{"formula": "NiCuSn4", "sg": "P4/mmm, No. 123", "xc": "HSE12s", "bulk modulus B_0 [GPa]": 78}
{"formula": "NbAl2Mn3", "sg": "P4/mmm, No. 123", "xc": "PET-OMat-S (machine-learned potential)", "bulk modulus B_0 [GPa]": 149}
{"formula": "Mo2IrAl9", "sg": "P312, No. 149", "xc": "PET-MAD-S 1.6 (machine-learned potential)", "bulk modulus B_0 [GPa]": 128}
{"formula": "W2IrRu", "sg": "P4/mmm, No. 123", "xc": "PBEsol", "bulk modulus B_0 [GPa]": 347}
{"formula": "ZrMgSi", "sg": "P-6m2, No. 187", "xc": "HISS", "bulk modulus B_0 [GPa]": 104}
{"formula": "RbCrSe2", "sg": "I-4m2, No. 119", "xc": "SevenNet-0 (machine-learned potential)", "remark": "doubtful: it relaxed to a cell whose proportions differ from the given one's by over 8%", "bulk modulus B_0 [GPa]": 21}
{"formula": "Ba2CN2Br2", "sg": "C2/m, No. 12", "xc": "PET-MAD-S 1.6+D3(BJ) (machine-learned potential)", "bulk modulus B_0 [GPa]": 36}
{"formula": "K2Ag2TiS4", "sg": "C222", "xc": "PBEsol", "bulk modulus B_0 [GPa]": 28}
{"formula": "IrNiIn4", "sg": "P4/mmm, No. 123", "xc": "PET-OMat-S (machine-learned potential)", "bulk modulus B_0 [GPa]": 87}
{"formula": "Mg4ZnSe2Te3", "sg": "R3m, No. 160", "xc": "PBEsol", "bulk modulus B_0 [GPa]": 41}
{"formula": "Pb2CdO2I2", "sg": "C2/m, No. 12", "xc": "rVV10", "bulk modulus B_0 [GPa]": 34}
{"formula": "Zr2CO", "sg": "P4/mmm", "xc": "MACE-MPA-0 (machine-learned potential)", "bulk modulus B_0 [GPa]": 252}
{"formula": "YLuNbAsO8", "sg": "I-4m2, No. 119", "xc": "PET-OMAD-S (machine-learned potential)", "bulk modulus B_0 [GPa]": 120}
{"formula": "Cu2NbAs2", "sg": "P-3m1, No. 164", "xc": "PBEsol", "bulk modulus B_0 [GPa]": 138}
{"formula": "MoB4", "sg": "P63/mmc, No. 194", "xc": "PBEsol", "bulk modulus B_0 [GPa]": 292}
{"formula": "Li3GaP2O8", "sg": "C2/m", "xc": "MACE-MPA-0 (machine-learned potential)", "bulk modulus B_0 [GPa]": 93}
{"formula": "SbScO3", "sg": "R3m, No. 160", "xc": "r²SCAN", "bulk modulus B_0 [GPa]": 88}
{"formula": "LaYAuZn", "sg": "F-43m, No. 216", "xc": "PBEsol", "bulk modulus B_0 [GPa]": 71}
{"formula": "Cd2Sc3InO8", "sg": "R-3m, No. 166", "xc": "PBEsol", "bulk modulus B_0 [GPa]": 149}
{"formula": "YAu4CuGa2", "sg": "P4/mmm, No. 123", "xc": "PET-OMAD-S (machine-learned potential)", "bulk modulus B_0 [GPa]": 109}
{"formula": "SnGe3S8", "sg": "P1, No. 1", "xc": "PET-MAD-S 1.6 (machine-learned potential)", "bulk modulus B_0 [GPa]": 20}
{"formula": "2H delafossite AuAlO2", "xc": "r²SCAN", "bulk modulus B_0 [GPa]": 196}
{"formula": "Lu3GaSiGe3O14", "sg": "C2/m", "xc": "SevenNet-0 (machine-learned potential)", "bulk modulus B_0 [GPa]": 212}
{"formula": "CaAl2C2", "sg": "P-3m1, No. 164", "xc": "PET-OMat-S+D3(BJ) (machine-learned potential)", "bulk modulus B_0 [GPa]": 129}
{"formula": "BaSrF2", "sg": "R-3m, No. 166", "xc": "HSE06", "bulk modulus B_0 [GPa]": 35}
{"formula": "Al5Sn", "sg": "Cmmm, No. 65", "xc": "PET-OMAD-S (machine-learned potential)", "bulk modulus B_0 [GPa]": 68}
{"formula": "LaAgIn3", "sg": "I4mm, No. 107", "xc": "MACE-MPA-0 (machine-learned potential)", "bulk modulus B_0 [GPa]": 62}
{"formula": "Co5NiPt3", "sg": "P31m", "xc": "PET-OMat-S (machine-learned potential)", "bulk modulus B_0 [GPa]": 209}
{"formula": "MgZn2Sc2O6", "sg": "R3m, No. 160", "xc": "PBEsol", "bulk modulus B_0 [GPa]": 149}
{"formula": "RhCuAl4", "sg": "R-3m, No. 166", "xc": "PET-MAD-S 1.6 (machine-learned potential)", "bulk modulus B_0 [GPa]": 105}
{"formula": "Sr3CaCu2", "sg": "P4/mmm, No. 123", "xc": "PBEsol", "bulk modulus B_0 [GPa]": 24}
{"formula": "Li6AsSb", "sg": "P-6m2", "xc": "PET-OMat-S (machine-learned potential)", "bulk modulus B_0 [GPa]": 31}